Calculations on the (100) face of SrNi2Ga2 (space group I4/mmm) (t_film = 12.4 Å) with GGA-PBEsol yield a density of states within about 0.2 eV of the Fermi level of 0.639 states/eV per atom.
With HSE, we obtain for the (100) face of CaPt2AlGe (space group P4/nmm) (t_film = 4.1 Å) (remark: doubtful) a density of states within about 0.2 eV of the Fermi level of 0.336 states/eV per atom.
Calculations on a thin film exposing the (001) face of MgIn8 (roughly 10 Å in thickness, outermost In sites occupied by Al) with GGA-PBEsol (remark: doubtful) yield a density of states within about 0.2 eV of the Fermi level of 0.379 states/eV per atom.
Calculations on ordered Mg1.5Zn1.5La (space group R3m) with r2SCAN+SOC yield a density of states within about 0.2 eV of the Fermi level of 0.436 states/eV per atom.